Within PBE0, Na(ClO4)Ne4 [F-43m] is found to have an atomic volume of 16.5 Å3/atom.
K2PdI2Br4 [No. 12] was studied in r²SCAN+rVV10, where its atomic volume equals 31.8 Å3/atom.